{"formula": "individual F atom on a suspended single-layer h-BN membrane with an isolated boron monovacancy", "xc": "HSE06-D3(BJ) on r²SCAN+rVV10 geometries", "remark": "barely checked against measurements; a lower state that displaces an atom of the sheet isn't counted", "BE at the most stable site (vs. gas-phase atom, positive if bound) [eV]": 2.85, "energy relative to ½ F2 (at its deepest site) [eV]": -2.09, "energy relative to an adatom on the pristine sheet (at its deepest site) [eV]": -1.76}
{"formula": "one Pd atom on a free-standing pristine MoS2 monolayer with the trigonal prismatic 1H structure", "xc": "r²SCAN+rVV10", "remark": "this method missed its lab check", "E_bind at the most favourable binding site, free-atom reference, positive when bound [eV]": 2.65, "relative energy of the deepest site (zero: Pd atom in its bulk) [eV]": 1.79}
{"formula": "single Y atom on freestanding 1T-HfSe2 monolayer with one Se vacancy in the top Se layer", "xc": "rev-vdW-DF2 on r²SCAN+rVV10 geometries", "remark": "the same calculation in r2SCAN+rVV10 missed its lab check; a site away from the opening is lower", "E_bind at the most favourable binding site, free-atom reference, positive when bound [eV]": 4.30, "energy change from an adatom on the pristine sheet to the most stable site [eV]": 0.05}
{"formula": "Cu", "sg": "Fm-3m", "case": "Ag-O pair (Ag on Cu's site and interstitial O), 108-site supercell, 3.01 Å apart, sharing 3 host neighbours, O beside 6 Cu", "xc": "DFT (r2SCAN)", "remark": "not checked against measurements", "Eb (positive if bound) [eV]": 0.132}
{"formula": "one Cs atom on free-standing monolayer 1H-WS2 with one S vacancy in the upper face", "xc": "r²SCAN+rVV10", "remark": "this method missed its lab check", "E_bind at the most favourable binding site, free-atom reference, positive when bound [eV]": 2.92, "energy at the penetration transition state, referenced to the free atom [eV]": 10.55, "relative energy of the deepest site (zero: Cs atom in its bulk) [eV]": -2.14, "formation energy of the pass-through transition state, referenced to bulk Cs [eV]": 11.33, "energy change from an adatom on the pristine sheet to the most stable site [eV]": -1.23, "energy of the penetration transition state referenced to the adatom on the pristine sheet [eV]": 12.25}
{"formula": "one Co atom on a free-standing pristine WS2 monolayer with the trigonal prismatic 1H structure", "xc": "HSE06+rVV10 on r²SCAN+rVV10 geometries", "remark": "the same calculation in r2SCAN+rVV10 missed its lab check", "E_bind at the most favourable binding site, free-atom reference, positive when bound [eV]": 1.14, "energy at the penetration transition state, referenced to the free atom [eV]": 2.20}
{"formula": "Mo (molybdenum)", "sg": "Im-3m, #229", "case": "interstitial N paired with Ti substituting for Mo, 108-site supercell, pair separation 3.52 Å, 2 common host neighbors, N coordinated by 6 Mo", "xc": "RPBE on rescaled r²SCAN geometries", "remark": "not checked against measurements; the interaction reaches far, so further shells and periodic images may matter", "Eb (positive if bound) [eV]": 0.074}
{"formula": "Hf/1H-MoS2 monolayer with one upper-face S monovacancy (one Hf atom, no substrate)", "xc": "HSE06+rVV10 on r²SCAN+rVV10 geometries", "remark": "the same calculation in r2SCAN+rVV10 missed its lab check", "E_bind at the most favourable binding site, free-atom reference, positive when bound [eV]": 7.15, "energy at the penetration transition state, referenced to the free atom [eV]": -1.84, "energy change from an adatom on the pristine sheet to the most stable site [eV]": -4.52, "energy of the penetration transition state referenced to the adatom on the pristine sheet [eV]": 0.79}
{"formula": "one antimony atom on a free-standing, defect-free hexagonal BN monolayer", "xc": "r²SCAN+rVV10", "remark": "this method missed its lab check", "E_bind at the most favourable binding site, free-atom reference, positive when bound [eV]": 0.16, "energy at the penetration transition state, referenced to the free atom [eV]": 9.79, "relative energy of the deepest site (zero: Sb atom in its bulk) [eV]": 2.63, "formation energy of the pass-through transition state, referenced to bulk Sb [eV]": 12.58}
{"formula": "Ir (iridium)", "sg": "Fm-3m, #225", "case": "Ti on one Ir site paired with O displaced from the center of a second, vacant Ir site, 108-site cell, d_pair = 2.81 Å, site-to-site distance 2.72 Å, 1 host neighbor in common, CN(O–Ir) = 3", "xc": "RPBE on rescaled r²SCAN geometries", "remark": "the same calculation in r2SCAN missed its lab check on indium's pairs in Cu and Ag; may include binding to the vacancy beside O; the interaction reaches far, so further shells and periodic images may matter", "Eb (positive if bound) [eV]": -0.050}
{"formula": "one Mg atom on free-standing pristine monolayer InSe", "xc": "r²SCAN+rVV10", "remark": "this method missed its lab check", "E_bind at the most favourable binding site, free-atom reference, positive when bound [eV]": 0.87, "relative energy of the deepest site (zero: Mg atom in its bulk) [eV]": 0.94}
{"formula": "single Rh atom on freestanding graphene containing a V6 pore (one missing hexagon)", "xc": "r²SCAN+rVV10", "remark": "this method missed its lab check", "E_bind at the most favourable binding site, free-atom reference, positive when bound [eV]": 7.12, "relative energy of the deepest site (zero: Rh atom in its bulk) [eV]": -1.33, "energy change from an adatom on the pristine sheet to the most stable site [eV]": -5.73}
{"formula": "one Mo atom on free-standing monolayer 1H-MoSe2 with one Se vacancy in the upper face", "xc": "rev-vdW-DF2 on r²SCAN+rVV10 geometries", "remark": "the same calculation in r2SCAN+rVV10 missed its lab check", "E_bind at the most favourable binding site, free-atom reference, positive when bound [eV]": 4.31, "energy change from an adatom on the pristine sheet to the most stable site [eV]": -3.20}
{"formula": "one Li atom on free-standing monolayer graphene with a single C vacancy at 4% biaxial stretching", "xc": "RPBE on r²SCAN+rVV10 geometries", "remark": "the same calculation in r2SCAN+rVV10 missed its lab check", "E_bind at the most favourable binding site, free-atom reference, positive when bound [eV]": 2.95, "energy at the penetration transition state, referenced to the free atom [eV]": -1.14, "energy change from an adatom on the pristine sheet to the most stable site [eV]": -1.55, "energy of the penetration transition state referenced to the adatom on the pristine sheet [eV]": 0.26}
{"formula": "one Hf atom on free-standing monolayer 1H-WSe2 with one Se vacancy in the upper face", "xc": "RPBE on r²SCAN+rVV10 geometries", "remark": "the same calculation in r2SCAN+rVV10 missed its lab check", "E_bind at the most favourable binding site, free-atom reference, positive when bound [eV]": 5.37, "energy at the penetration transition state, referenced to the free atom [eV]": -1.08, "energy change from an adatom on the pristine sheet to the most stable site [eV]": -4.39, "energy of the penetration transition state referenced to the adatom on the pristine sheet [eV]": -0.09}
{"formula": "Cs/1H-MoSe2 monolayer with one upper-face Se monovacancy (one Cs atom, no substrate)", "xc": "rev-vdW-DF2 on r²SCAN+rVV10 geometries", "remark": "the same calculation in r2SCAN+rVV10 missed its lab check", "E_bind at the most favourable binding site, free-atom reference, positive when bound [eV]": 2.59, "energy at the penetration transition state, referenced to the free atom [eV]": 6.68, "energy change from an adatom on the pristine sheet to the most stable site [eV]": -1.12, "energy of the penetration transition state referenced to the adatom on the pristine sheet [eV]": 8.15}